Simulation summary

model SiOCH: methylated a-SiO2, 2.8 Si-CH3 nm⁻², 1.4 OH nm⁻², H2 adsorbed on a full inhibitor layer of octylphosphonic acid (bound by OctPO3H2 + OH* → PC8H18O3* + H2O; 0.7 per nm²), cell footprint 1.45 nm² / ωB97M-V//r2SCAN+rVV10 (remark: r2SCAN+rVV10 missed its lab check on layers' densities and losses; one patch of a glass that a learned potential made; the slab may have a lower form) / molecular adsorption energy (negative if bound) -0.16 eV
amorphous Al2O3 with 7.2 OH per nm², H2 adsorbed on a full inhibitor layer of methanesulfonic acid (bound by MeSO3H + OH* → CH3SO3* + H2O; 3.6 per nm²), 1.11 nm² cell / rev-vdW-DF2//r2SCAN+rVV10 (remark: r2SCAN+rVV10 missed its lab check on layers' densities and losses; one patch of a glass that a learned potential made; the reference surface relaxed to a lower form; the slab has a lower form) / molecular adsorption energy (negative if bound) -0.08 eV
bare Ru(0001), aniline adsorbed, 1.01 nm² cell / rev-vdW-DF2//r2SCAN+rVV10 (remark: this method missed its lab check on desorption) / molecular adsorption energy (negative if bound) -3.03 eV
pristine W(110), HfI4 adsorbed on a full inhibitor layer of butylphosphonic acid (bound by BuPO3H2 → PC4H10O3* + ½ H2; 5.4 per nm²), less one molecule per cell,, cell footprint 1.48 nm² / r2SCAN+rVV10 (remark: not checked against measurements; the reference layer relaxed to a lower form) / molecular adsorption energy (negative if bound) -0.62 eV